{"compound": "pristine W(110)", "system": "reaction W(CO)6 → W(CO)5* + CO*, supercell area of 1.13 nm²", "method": "r²SCAN+rVV10", "remark": "this method missed its lab check on barriers; a lower path may exist; other bonds change too; the adsorbed molecule has a nearly broken bond", "activation barrier (from the adsorbed state) [eV]": 0.11}
{"compound": "pristine Ru(0001)", "system": "reaction SiMe3Cl → C3H8ClSi* + H* (by C-H scission; SiMe3Cl = chlorotrimethylsilane), supercell area of 1.01 nm²", "method": "r²SCAN+rVV10", "Bader charge of the reacting C atom at the transition state [e]": -0.98, "Bader charge of the reacting H atom at the transition state [e]": -0.02}
{"compound": "one Bi adatom on free-standing monolayer 1H-MoS₂ carrying a columnar O double substitution of S", "method": "r²SCAN+rVV10", "remark": "this method missed its lab check", "binding energy (at its deepest site, against the free atom, positive if bound) [eV]": 0.42, "energy relative to the free atom (at the transition state for passing through) [eV]": 6.92, "energy relative to bulk Bi (at its deepest site) [eV]": 2.13, "energy relative to bulk Bi (at the transition state for passing through) [eV]": 9.47, "energy relative to an adatom on the pristine sheet (at its deepest site) [eV]": -0.09, "energy relative to an adatom on the pristine sheet (at the transition state for passing through) [eV]": 7.24}
{"compound": "SiHN(C(CH3)(NCH(CH3)2))(CH(CH3)2) adsorbed on Ni-terminated δ-Ni2Si(100) (axes b < a < c)", "method": "rev-vdW-DF2", "N-Si bond length within the adsorbate [Å]": 1.79, "Si-H bond length within the adsorbate [Å]": 1.71}
{"compound": "wurtzite Al0.75Sc0.25N with Ca on 2.08% of the cation sites and O on 2.08% of the anion sites", "system": "stress-free, one quasi-random Al35Sc12CaN47O cell, single domain", "method": "HSE", "remark": "not checked against measurements", "piezoelectric constant e33 [C/m²]": 2.31, "piezoelectric constant e31 [C/m²]": -0.72, "piezoelectric constant e15 [C/m²]": -0.29, "piezoelectric constant e31,f of a clamped film [C/m²]": -1.97}
{"compound": "Mn at the symmetric Σ11 (113)[11̄0] tilt GB in face-centered cubic Cu", "system": "substitutional at Cu site, 1.18 solute atoms/nm²", "method": "LDA + Landauer transport", "remark": "the same calculation in r2SCAN missed its lab check on pure metals' clean boundaries; what a magnetic solute adds depends strongly on the functional; may not be converged", "specific resistance added to the clean boundary's [fΩ m²]": 0.0607, "specific resistance [fΩ m²]": 0.124, "mean electron reflection probability [%]": 12.4, "Landauer conductance per area [×10¹⁵ S/m²]": 0.9962}
{"compound": "the gas-phase dissociative ionization e⁻ + CoS2 → CoS + S⁺ + 2 e⁻", "method": "CCSD(T)//ωB97X-D3(BJ)", "remark": "not checked against measurements; a ground state's spin is unsure", "thermochemical threshold energy at 0 K [eV]": 12.70}
{"compound": "a-In–Ga–Zn–O with cation ratio In:Ga:Zn = 1:1:4", "system": "O atom (bonded to 4 Zn; 3.90 Å from the defect) at interstitial H (charge +1; as a hydroxyl; nearest metals Zn at 2.4 Å, Zn at 2.4 Å, Zn at 2.5 Å, Zn at 2.7 Å and Zn at 2.8 Å)", "method": "r²SCAN", "remark": "not checked against measurements; a learned potential made the glass; without the cell's charged background, about 0.2 eV higher per unit of positive charge; with the core hole its sign may differ", "initial-state O 1s binding-energy shift (relative to its element's mean in the defect-free film) [eV]": -0.77, "initial-state O 1s binding-energy shift (relative to the same atom without the defect) [eV]": -0.19}
{"compound": "r-TiO₂ (rutile phase)", "system": "(110) film strained 25% of the way to the lattice of SnO2, space group Ima2, the ideal rutile cell's axes a ≤ b, single domain at 0 K and fixed strain", "method": "DFT-LDA", "remark": "the same calculation in r2SCAN+rVV10 missed its lab check; functionals disagree on whether it's polar; the cell is polar, so this may be a frozen ferroelectric's response; its symmetry isn't settled; undoped rutile TiO2 comes out much too soft", "mean static permittivity": 500, "static permittivity normal to the film": 142, "static permittivity along a": 187, "static permittivity along b": 187, "static permittivity along c": 1130}
{"compound": "splitting of Al(C₂H₅)I₂* into AlI₂* and C₂H₅* on the Al₃Ti(110) surface with aluminum as the outermost layer", "method": "optB88-vdW//rev-vdW-DF2", "remark": "the same calculation in rev-vdW-DF2 missed its lab check", "activation barrier from the adsorbed reactant [eV]": 0.36, "energy of the transition state relative to the gas-phase reactant [eV]": -1.70}
{"compound": "baddeleyite (zirconium dioxide)", "system": "pair made of a silicon substitutional on zirconium and hydrogen at an interstitial site, lowest-energy configuration for each charge state", "method": "r²SCAN", "remark": "not checked against measurements", "lowest principal value of the elastic dipole (positive if it expands the crystal) (charge -1, Fermi level at the valence band top) [eV]": 5.5, "middle principal value of the elastic dipole (positive if it expands the crystal) (charge -1, Fermi level at the valence band top) [eV]": 10.2, "highest principal value of the elastic dipole (positive if it expands the crystal) (charge -1, Fermi level at the valence band top) [eV]": 14.0}
{"compound": "lanthanum-doped zinc blende Al₀.₈₃Sc₀.₁₇N, 4.17 at.% on the cation sublattice", "system": "fully relaxed, single Al₃₈Sc₈La₂N₄₈ SQS", "method": "HSE06 on r²SCAN+rVV10 geometries", "remark": "this method missed its lab check", "calculated band gap (counting any defect levels) [eV]": 3.73}
{"compound": "gaseous WCl5(SMe2)", "system": "name: pentachloro(dimethyl sulfide)tungsten", "method": "PBE0-D3(BJ)//ωB97X-D3(BJ)", "remark": "not checked against measurements", "vertical ionization energy [eV]": 8.06, "adiabatic ionization energy [eV]": 7.88, "vertical electron affinity [eV]": 2.88, "adiabatic electron affinity [eV]": 3.13, "anion vertical detachment energy [eV]": 3.36}
{"compound": "gas-phase reaction Nb(tBu)Cl4 → NbCl4 + tBu", "method": "a collision-limit estimate on CCSD(T)//PBE0-D3(BJ)", "remark": "not checked against measurements", "log10 of an upper bound on the high-pressure rate constant in s⁻¹ (200 °C)": 5.4, "log10 of an upper bound on the high-pressure rate constant in s⁻¹ (300 °C)": 7.9, "log10 of an upper bound on the high-pressure rate constant in s⁻¹ (400 °C)": 9.6}
{"compound": "Si2N2O", "space_group": "Cmc21", "system": "C on N's site next to a vacancy of O, charge 0, spin 1/2, about C1 symmetry, nucleus: O with 2 Si at 1.63 Å, 2.89 Å from the atom with the most spin", "method": "DD-PBE0 on HSE06 geometries", "isotropic ¹⁷O hyperfine coupling a [MHz]": -6.14, "axial ¹⁷O hyperfine coupling b (A∥ = a + 2b) [MHz]": -2.48, "quadrupole coupling eQVzz/h of ¹⁷O [MHz]": -5.54, "net spin on the atom (in its Voronoi cell) [electrons]": 0.015}
{"compound": "gaseous Hf(C7H15N2O)4 (C7H15N2O has SMILES CCN(C)C([O-])=NC(C)C)", "system": "from the crystal with space group P21/c, 4 formula units per primitive cell", "method": "rev-vdW-DF2", "dipole moment [D]": 0.76, "mean Hf-O bond length [Å]": 2.199, "mean Hf-N bond length [Å]": 2.275}
{"compound": "the reaction Si(CH3)(OC(CH3)(CHC(CH3)(O)))* → SiOC(CH3)(CHC(CH3)(O))* + CH3* on Co(0001)", "method": "optB88-vdW//rev-vdW-DF2", "remark": "not checked against measurements", "reaction energy (each species adsorbed separately) [eV]": 0.68}
{"compound": "model 2 of an O vacancy with added 2 H near the a-SiO₂/a-InGaZnO₄ interface", "system": "d_int = 1.2 Å (in a-InGaZnO₄, from interface #1)", "method": "r²SCAN", "remark": "one site in one model; a metastable level in HSE06; the glass itself may hold the carrier; the passivant doesn't stay bonded at the defect; includes a wider rearrangement of the stack; the same calculation in HSE06 missed its lab check", "transition level above valence band of amorphous InGaZnO4 (+3/+2) [eV]": 0.37}
{"compound": "polar orthorhombic Hf₀.₅Zr₀.₅O₂ (space group 29) with cation-site Y at 6.25% and compensating O vacancies on 1.56% of the O sublattice", "system": "(111) growth plane, +2% biaxial strain, disorder represented by a single quasi-random Hf₁₅Zr₁₅Y₂O₆₃ supercell", "method": "r²SCAN+rVV10", "density [g/cm³]": 7.844, "effective polar phonon frequency [cm-1]": 276}
{"compound": "amorphous In-Ga-Zn oxide (In:Ga:Zn = 2:1:1)", "system": "Zn atom (bonded to 4 O at 1.96 to 2.06 Å), defect-free, quenched sample 7", "method": "HSE06 on r²SCAN geometries", "remark": "such values missed their lab check; a learned potential made the glass", "quadrupole coupling C_Q of ⁶⁷Zn [MHz]": -19.6}
{"compound": "the gas-phase dissociative ionization e⁻ + MoCl2(NCMe) → MoCl2 + MeCN⁺ + 2 e⁻", "system": "NCMe: acetonitrile", "method": "r²SCAN-D4//ωB97X-D3(BJ)", "remark": "not checked against measurements", "thermochemical threshold energy at 0 K [eV]": 13.59}
{"compound": "the reaction hfac* + O* → CF3C(O)CC(CF3)O* + OH* on Rh(211)", "system": "hfac: hexafluoroacetylacetonate", "method": "rev-vdW-DF2", "remark": "the barrier may be too low, as DFT didn't follow the whole path", "C-H distance in the transition state (breaking bond) [Å]": 1.48, "H-O distance in the transition state (forming bond) [Å]": 1.16, "magnitude of the transition state's imaginary frequency (rigid slab) [cm-1]": 945, "net Bader charge on the adsorbate in the transition state [e]": -1.43, "zero-point correction to the forward barrier [eV]": -0.15}
{"compound": "wurtzite Al₀.₇₅Sc₀.₂₅N with Be on 2.08% of the cation sites and O on 2.08% of the anion sites", "system": "fully relaxed, single Al₃₅Sc₁₂BeN₄₇O SQS", "method": "r²SCAN+rVV10", "volume per cation site [Å³]": 22.38, "c/a ratio": 1.547, "mean internal parameter u": 0.3906}
{"compound": "tetragonal (P42/nmc) phase of ZrO₂ doped with Ba on 6.25% of cation sites, with 3.12% of the O sites vacant for charge compensation", "system": "polar-phase (001) in-plane lattice, ε∥ = -2%, this phase in its lowest-energy epitaxial orientation, single quasirandom Zr₃₀Ba₂O₆₂ supercell", "method": "GGA-PBEsol", "remark": "not checked against measurements; the tetragonal cell is distorted, and is tetragonal only on average", "calculated band gap (counting any defect levels) [eV]": 3.71}